DFT results

## orthorhombic Ba1 Ga1 Pd2 [Pmmn]
r2SCAN meta-GGA results
total magnetic moment per atom: 0.00 μB per atom

## CaZr4Te2Se6 [C2/m], (001) surface
r2SCAN meta-GGA results
adsorption energy E_ads of H at the r2SCAN level: 0.10 eV